First-principles data

Within PBEsol (partly with r²SCAN force constants) + T-matrix and Boltzmann transport, carbon-site iron in 4H-carborundum (4H polytype, quasi-cubic (k) C site, charge +2, 2 unpaired electrons, Fe relaxed off the site, no free-carrier scattering, 1e20 defects/cm³, 300 K, relaxation-time approximation) (remark: the same calculation in r2SCAN missed its lab check on dopants that give free carriers; the defect's scattering is probably a little low; leaves out scattering by the defect's spin or reorientation; may not be converged in the phonon mesh; from a small supercell, whose images affect the defect strongly; rough, as it relaxed to another structure than r2SCAN's; that move may be an artifact of one k-point; sensitive to a small gap between the defect's levels) is found to have a phonon frequency at 50% thermal conductivity accumulation of 2.0 THz and a phonon mean free path at 50% cumulative thermal conductivity of 1600 nm.

Ir on Ga's site in wurtzite GaN (P63mc) (charge +2, no free-carrier scattering, 1e20 defects/cm³, 300 K, relaxation-time approximation) was studied in HSE06 (partly with r²SCAN force constants) + T-matrix and Boltzmann transport (remark: the same calculation in r2SCAN missed its lab check on dopants that give free carriers; the defect's scattering is probably a little low; from a small supercell, whose images affect the defect strongly), where its phonon frequency at 50% thermal conductivity accumulation equals 1.7 THz and its phonon mean free path at 50% cumulative thermal conductivity equals 760 nm.

Germanium-site bismuth in zinc-blende Ge0.5Si0.5 (F-43m) (ordered model, q = +1, n_def = 1×10²⁰ cm⁻³, T = 300 K, BTE-RTA without phonon-carrier scattering) was studied in r²SCAN + T-matrix and Boltzmann transport (remark: this method missed its lab check on dopants that give free carriers; the real, disordered material conducts heat much less well), where its phonon frequency at 50% thermal conductivity accumulation equals 1.7 THz and its phonon mean free path at 50% cumulative thermal conductivity equals 130 nm.

Zn on B's site in BN (F-43m) (charge -1, no free-carrier scattering, 1e20 defects/cm³, 300 K, relaxation-time approximation) was studied in r²SCAN + T-matrix and Boltzmann transport (remark: this method missed its lab check on dopants that give free carriers; the defect's scattering is probably a little low), where its phonon frequency at 50% thermal conductivity accumulation equals 11 THz and its phonon mean free path at 50% cumulative thermal conductivity equals 90 nm.

Silicon-site lanthanum in β-trisilicon tetranitride (P63/m) (RTA at 300 K, 1×10²⁰ cm⁻³ defects in the -1 charge state, La displaced on relaxation into an interstitial–vacancy-like pair, without phonon–carrier scattering) was studied in HSE06 (partly with r²SCAN force constants) + T-matrix and Boltzmann transport (remark: the same calculation in r2SCAN missed its lab check on dopants that give free carriers; the defect's scattering is probably a little low; this method makes the pure crystal's conductivity far too high), where its phonon frequency at 50% thermal conductivity accumulation equals 3.9 THz and its phonon mean free path at 50% cumulative thermal conductivity equals 100 nm.

Within r²SCAN + T-matrix and Boltzmann transport, zinc-site arsenic in IGZO (ZnInGaO4) (R3m) (ordered model, q = +3, n_def = 1×10²⁰ cm⁻³, T = 300 K, BTE-RTA without phonon-carrier scattering) (remark: this method missed its lab check on dopants that give free carriers; the defect's scattering is probably a little low; the real, disordered material conducts heat much less well) is found to have a phonon frequency at 50% thermal conductivity accumulation of 1.3 THz and a phonon mean free path at 50% cumulative thermal conductivity of 310 nm.

Within HSE06 (partly with r²SCAN force constants) + T-matrix and Boltzmann transport, Se on N's site in wurtzite AlN (P63mc) (charge +1, no free-carrier scattering, 1e20 defects/cm³, 300 K, relaxation-time approximation) (remark: the same calculation in r2SCAN missed its lab check on dopants that give free carriers; the defect's scattering is probably a little low) is found to have a phonon frequency at 50% thermal conductivity accumulation of 3.3 THz and a phonon mean free path at 50% cumulative thermal conductivity of 160 nm.

Within PBEsol (partly with r²SCAN force constants) + T-matrix and Boltzmann transport, aluminum-site gallium in alpha-aluminium oxide (BTE-RTA at 300 K, neutral defect density of 1e20 cm^-3) (remark: the same calculation in r2SCAN missed its lab check) is found to have a phonon frequency at 50% thermal conductivity accumulation of 4.3 THz and a phonon mean free path at 50% cumulative thermal conductivity of 46 nm.